DFT results

Crystal  Space group  Case  Theory  Remark  Result
rutile CrO2  P42/mnm  (100) surface, 4.4 Å film  PBEsol  -  surface formation energy 1.10 J m-2
Mg2GaHg5Te8  P1  dopants close together  r2SCAN+D4  -  calculated occupied-unoccupied gap 0.000 eV
zirconium disulphide (ZrS2)  Fd-3m  (0 0 1) surface plane, slab thickness = 10.3 Å  MS-B86bl  doubtful: it includes the strain energy of another functional's geometry  surface formation energy 0.40 J m-2
Ti2AlC MAX phase  -  substitutional Mg impurity at the Ti site (Mg_Ti), 1 out of 16  PBEsol  -  near-Fermi-level density of states (DOS, window half-width ≈ 0.4 eV) 0.442 states/eV per atom
Y3C  Immm  substitutional Ca impurity at the Y site (Ca_Y) (site 1 of 2), 1 out of 27  SevenNet-0 (machine-learned potential)  -  energy of substitution 0.58 eV
V2MoS6  C2/m  sheet, 1 layer  mBEEF  -  near-Fermi-level density of states (DOS, window half-width ≈ 0.2 eV) 0.376 states/eV per atom
Au3Ag4Sn2  C2/m  -  PBEsol  -  lowest zone-center optical phonon frequency (negative if imaginary) 45.55 cm^-1
yttrium tribromide (YBr3)  -  neutral Y-site vacancy (V_Y) in a sheet, supercell size: 32 atoms, chemical potential limit: Br-rich  r2SCAN+rVV10  doubtful: it includes the strain energy of another functional's geometry  formation enthalpy 1.97 eV
cesium tetrahydroborate (CsBH4)  -  (001)-oriented film, ~14 Å thick, indexed on the ordered crystal's axes  HSE06  -  calculated bandgap energy 6.63 eV
ilmenite NiTiO3  R-3  (11-20) surface, 5.0 Å film  r2SCAN+rVV10  not the ground state  conduction band minimum below the vacuum level 5.09 eV
In2Al3P2As3  C2  -  r2SCAN  -  direction-averaged hole mass m_h (harmonic mean) 0.267 mₑ
Cd2Zn4S5Se  Pm  substitutional Al impurity at the Cd site (Al_Cd) (next to 3 S and 1 Se), 1 out of 4  PBEsol  -  energy of substitution 0.47 eV
Sr3Ca5LuAs6  C2/m  close pair  r2SCAN+D3(BJ)-ATM  doubtful  E_int of the pair (< 0 for attraction) -0.185 eV
IrRh2Co4  C2/m  (1 0 0) surface plane, slab thickness = 8.5 Å  HSE12s  -  near-Fermi-level density of states (DOS, window half-width ≈ 0.2 eV) 0.359 states/eV per atom; spin polarization around the Fermi energy -30.04 %; highest spin magnetic moment among all atomic sites 2.518 μB
TiCrAs  P-62m  (10-10) surface plane, slab thickness = 22.7 Å  r2SCAN  doubtful  vacuum work function 4.07 eV
GaBAsSb  Pmm2  neutral Ga-on-Sb antisite, 32-atom cell, from the pure elements  r2SCAN+SOC  -  formation enthalpy -0.16 eV